formula	symmetry	system	expt.	theory	remark	ΔHf [eV/atom]
ordered In0.25Ga0.75P	Amm2, #38	-	-	DFT (PBE)	-	-0.36
Ag3Ni3In2Sb2	Pmm2	-	-	DFT (PBEsol)	-	0.03
TaCrN2	Imm2	-	-	optB88-vdW	-	-1.19
MgCuBiBr	P4/mmm, #123	-	-	PBEsol+D3(BJ)	doubtful: it includes the strain energy of another functional's geometry	-0.14
In2GaP2Bi	P3m1	-	-	DFT (LDA)	doubtful: it includes the strain energy of another functional's geometry	-0.12
Ca3SiO	Pm-3m, #221	-	-	SevenNet-l3i5 (machine-learned potential)	-	-1.48
Ag2PdBr4	P4/mmm, #123	-	-	DFT (PBE)	-	-0.32
Mg4CuS5	I4/mmm, #139	-	-	DFT (PBEsol)	-	-1.17
ordered InP0.375As0.625	Pm, #6	Pm site ordering, fraction of unlike pairs = 46%	-	MACE-MPA-0 (machine-learned potential)	-	-0.24
Al4SbAs3	P-43m	-	-	SCAN	-	-0.47
ordered Mg0.5Zn0.5Se0.5Te0.5	Pmm2, #25	-	-	DFT (PBEsol)	-	-0.74
ordered In0.5Ga0.5N	P3m1, #156	P3m1 site ordering, fraction of unlike pairs = 38%	-	PBEsol+D3(BJ)	doubtful: it includes the strain energy of another functional's geometry	-0.45
AlBNSb	P3m1, #156	-	-	SevenNet-0 (machine-learned potential)	-	-0.25
rock-salt MgS	-	-	formation enthalpy = -346 kJ/mol (298.15 K)	MACE-MPA-0 (machine-learned potential)	-	-1.43
ordered Ga0.8Al0.2P0.8As0.2	R3m, #160	-	-	PET-MAD-S 1.6 (machine-learned potential)	-	-0.54
Ru3Ge	Pm-3m, #221	-	-	DFT (LDA)	-	0.24